hexagonal boron nitride was studied in GFN1-xTB (tight binding), where its calculated band gap equals 3.3 eV. Measurements on it find a band gap of 6.4 eV (hexagonal, approximate). TaRu6Al5 (space group Cmmm) was studied in DFT-HSE06, where its calculated band gap equals 0.0 eV. OsP6O12 (space group R-3) was studied in r²SCAN+D3(BJ), where its calculated band gap equals 0.0 eV. K2TaBr6 (space group Fm-3m) (biaxial ε_∥ = +0.75%, (001) plane) was studied in MS2, where its calculated band gap equals 0.0 eV.